Calculated properties

We ran derived from displacements and Berry phases for the dielectric response (r²SCAN+U) on GaTiF6 (P-1) and found that its wavenumber of the lowest infrared-active vibration is 172 cm-1.
When monoclinic FeCuPr2O6 (No. 14) is calculated with derived from displacements and Berry phases for the dielectric response (r²SCAN+U), the wavenumber of the lowest infrared-active vibration is 124 cm-1.
When monoclinic VDy2O5 (No. 14) is calculated with derived from displacements and Berry phases for the dielectric response (r²SCAN+U), the wavenumber of the lowest infrared-active vibration is 86 cm-1.
We ran derived from displacements and Berry phases for the dielectric response (r²SCAN+U) on stibivanite-2O (VSb2O5) and found that its wavenumber of the lowest infrared-active vibration is 45 cm-1.